Crystal & Symmetry & Method & Result \\
\hline
K2AsP2 & Fddd & r2SCAN meta-GGA & energy of the lowest opposite-spin conduction state above the conduction band minimum 0.00 eV; interband spacing to the next-higher band at the electron band edge 0.16 eV; smallest separation ΔE_min to the next band for near-edge hole states 0.00 eV; minimum eigenvalue of the hole effective-mass tensor 1.90 m₀; effective hole mass m_h* along the direction of largest mass 3.59 m₀; abs(E_v↑ − E_v↓) 0.00 eV \\
TiGeTe₄ & #36 & r2SCAN meta-GGA & energy of the lowest opposite-spin conduction state above the conduction band minimum 0.00 eV; interband spacing to the next-higher band at the electron band edge 0.00 eV; smallest separation ΔE_min to the next band for near-edge hole states 0.02 eV; minimum eigenvalue of the hole effective-mass tensor 0.44 m₀; effective hole mass m_h* along the direction of largest mass 0.91 m₀; abs(E_v↑ − E_v↓) 0.00 eV \\
Mg₂InSbN₄ & #31 & a calculation of effective masses (r2SCAN on HSE06's structure, without spin-orbit coupling) & energy of the lowest opposite-spin conduction state above the conduction band minimum 0.00 eV; interband spacing to the next-higher band at the electron band edge 2.31 eV; smallest separation ΔE_min to the next band for near-edge hole states 0.00 eV; minimum eigenvalue of the hole effective-mass tensor 0.77 m₀; effective hole mass m_h* along the direction of largest mass 3.04 m₀; abs(E_v↑ − E_v↓) 0.00 eV \\
ScP5 & P21/m & r2SCAN meta-GGA & energy of the lowest opposite-spin conduction state above the conduction band minimum 0.00 eV; interband spacing to the next-higher band at the electron band edge 0.77 eV; smallest separation ΔE_min to the next band for near-edge hole states 0.01 eV; minimum eigenvalue of the hole effective-mass tensor 0.41 m₀; effective hole mass m_h* along the direction of largest mass 1.25 m₀; abs(E_v↑ − E_v↓) 0.00 eV \\
CsTlO₂ & #166 & r2SCAN meta-GGA & energy of the lowest opposite-spin conduction state above the conduction band minimum 0.00 eV; interband spacing to the next-higher band at the electron band edge 3.67 eV; smallest separation ΔE_min to the next band for near-edge hole states 0.00 eV; minimum eigenvalue of the hole effective-mass tensor 1.50 m₀; effective hole mass m_h* along the direction of largest mass 2.13 m₀; abs(E_v↑ − E_v↓) 0.00 eV \\
SrAl4O7 & C2/c & a calculation of effective masses (r2SCAN on HSE06's structure, without spin-orbit coupling) & energy of the lowest opposite-spin conduction state above the conduction band minimum 0.00 eV; interband spacing to the next-higher band at the electron band edge 2.67 eV; smallest separation ΔE_min to the next band for near-edge hole states 0.68 eV; minimum eigenvalue of the hole effective-mass tensor 0.69 m₀; abs(E_v↑ − E_v↓) 0.00 eV; separation ΔE between the top valence band and the next lower band at the hole band edge 0.75 eV \\
InAl₂N₃ & #36 & a calculation of effective masses (r2SCAN on HSE06's structure, without spin-orbit coupling) & energy of the lowest opposite-spin conduction state above the conduction band minimum 0.00 eV; interband spacing to the next-higher band at the electron band edge 2.41 eV; smallest separation ΔE_min to the next band for near-edge hole states 0.00 eV; minimum eigenvalue of the hole effective-mass tensor 0.83 m₀; effective hole mass m_h* along the direction of largest mass 2.92 m₀; abs(E_v↑ − E_v↓) 0.00 eV \\
BaZnBe₂O₄ & #190 & a calculation of effective masses (r2SCAN on HSE06's structure, without spin-orbit coupling) & energy of the lowest opposite-spin conduction state above the conduction band minimum 0.00 eV; interband spacing to the next-higher band at the electron band edge 0.35 eV; smallest separation ΔE_min to the next band for near-edge hole states 0.00 eV; minimum eigenvalue of the hole effective-mass tensor 1.49 m₀; effective hole mass m_h* along the direction of largest mass 1.62 m₀; abs(E_v↑ − E_v↓) 0.00 eV \\
CaPbTe2 & R-3m & r2SCAN meta-GGA & energy of the lowest opposite-spin conduction state above the conduction band minimum 0.00 eV; interband spacing to the next-higher band at the electron band edge 0.31 eV; smallest separation ΔE_min to the next band for near-edge hole states 0.57 eV; minimum eigenvalue of the hole effective-mass tensor 0.28 m₀; effective hole mass m_h* along the direction of largest mass 0.42 m₀; abs(E_v↑ − E_v↓) 0.00 eV \\
SnIrSe & #61 & r2SCAN meta-GGA & energy of the lowest opposite-spin conduction state above the conduction band minimum 0.00 eV; interband spacing to the next-higher band at the electron band edge 0.19 eV; smallest separation ΔE_min to the next band for near-edge hole states 0.14 eV; minimum eigenvalue of the hole effective-mass tensor 0.34 m₀; effective hole mass m_h* along the direction of largest mass 2.17 m₀; abs(E_v↑ − E_v↓) 0.00 eV \\
ordered ZnSe₀.₂S₀.₈ & #82 & a calculation of effective masses (r2SCAN on HSE06's structure, without spin-orbit coupling) & energy of the lowest opposite-spin conduction state above the conduction band minimum 0.00 eV; interband spacing to the next-higher band at the electron band edge 3.22 eV; smallest separation ΔE_min to the next band for near-edge hole states 0.00 eV; minimum eigenvalue of the hole effective-mass tensor 0.78 m₀; effective hole mass m_h* along the direction of largest mass 0.79 m₀; abs(E_v↑ − E_v↓) 0.00 eV \\
Pt3P2S8 & P-3m1 & a calculation of effective masses (r2SCAN on HSE06's structure, without spin-orbit coupling) & energy of the lowest opposite-spin conduction state above the conduction band minimum 0.00 eV; interband spacing to the next-higher band at the electron band edge 0.50 eV; smallest separation ΔE_min to the next band for near-edge hole states 0.00 eV; minimum eigenvalue of the hole effective-mass tensor 1.04 m₀; effective hole mass m_h* along the direction of largest mass 34.37 m₀; abs(E_v↑ − E_v↓) 0.00 eV \\
Cu2ZnGeSe2S2 & Pmn21 & a calculation of effective masses (r2SCAN on HSE06+D3's structure, without spin-orbit coupling) & energy of the lowest opposite-spin conduction state above the conduction band minimum 0.00 eV; interband spacing to the next-higher band at the electron band edge 0.47 eV; smallest separation ΔE_min to the next band for near-edge hole states 0.14 eV; minimum eigenvalue of the hole effective-mass tensor 0.31 m₀; effective hole mass m_h* along the direction of largest mass 1.71 m₀; abs(E_v↑ − E_v↓) 0.00 eV \\
Ca₃Al₂O₆ & #139 & a calculation of effective masses (r2SCAN on HSE06's structure, without spin-orbit coupling) & energy of the lowest opposite-spin conduction state above the conduction band minimum 0.00 eV; interband spacing to the next-higher band at the electron band edge 1.20 eV; smallest separation ΔE_min to the next band for near-edge hole states 0.16 eV; minimum eigenvalue of the hole effective-mass tensor 0.72 m₀; abs(E_v↑ − E_v↓) 0.00 eV; separation ΔE between the top valence band and the next lower band at the hole band edge 0.19 eV \\
Mg2GeSiN4 & Pc & a calculation of effective masses (r2SCAN on HSE06's structure, without spin-orbit coupling) & energy of the lowest opposite-spin conduction state above the conduction band minimum 0.00 eV; interband spacing to the next-higher band at the electron band edge 1.99 eV; smallest separation ΔE_min to the next band for near-edge hole states 0.03 eV; minimum eigenvalue of the hole effective-mass tensor 1.06 m₀; effective hole mass m_h* along the direction of largest mass 3.74 m₀; abs(E_v↑ − E_v↓) 0.00 eV \\
CuPN₂ & #122 & a calculation of effective masses (r2SCAN on HSE06's structure, without spin-orbit coupling) & energy of the lowest opposite-spin conduction state above the conduction band minimum 0.00 eV; interband spacing to the next-higher band at the electron band edge 0.24 eV; smallest separation ΔE_min to the next band for near-edge hole states 0.00 eV; minimum eigenvalue of the hole effective-mass tensor 3.40 m₀; effective hole mass m_h* along the direction of largest mass 6.32 m₀; abs(E_v↑ − E_v↓) 0.00 eV \\